{"compound": "c-In2O3", "system": "As dopant on an In site (AsIn), In position of site symmetry S6, defect charge +2", "method": "DFT (PBEsol)", "As-O bond length (6 nearest O atoms) [Å]": 1.90, "As–O stretching force constant for the 6 nearest O neighbors [eV/Å²]": 4.1}
{"compound": "dissociative ionization of gaseous CoBr by electron impact to form Co⁺ + Br + 2 e⁻", "method": "r2SCAN-D4//ωB97X-D3(BJ)", "remark": "not checked against measurements; the double hybrid and the other functionals disagree; includes a large, rough spin-orbit shift", "E_th (thermochemical, 0 K) [eV]": 11.44}
{"compound": "the reaction Ta(CO)3* → Ta(CO)2* + CO* on Al-terminated Al3Ta(110)", "method": "rev-vdW-DF2", "tantalum-carbon distance in the activated complex (bond being broken) [Å]": 3.12, "imaginary frequency of the transition state (magnitude, rigid slab) [1/cm]": 93, "net Bader charge of the adsorbate at the transition state [e]": -1.53, "ZPE difference between transition state and initial state [eV]": -0.04}
{"compound": "an extra Ru atom in amorphous InGaZnO4", "system": "Fermi level at mid-gap", "method": "r2SCAN meta-GGA", "remark": "not checked against measurements; a learned potential made the glass; the cell was lower at charge +3, which isn't counted", "stable charge state q [e]": 4}